r2SCAN run on In_P near the Al2O3/In-terminated InP(001) interface, 4.7 Å into the InP from interface 2, the lower cation-terminated (001) face of InP against Al2O3, at a site bonded to 4 In (remark: one site in one model; a metastable level in HSE06; includes a wider rearrangement of the stack; not converged with the cell's size; the same calculation in HSE06 missed its lab check) finished: (+3/+1) charge transition level above the VBM of InP = 0.18 eV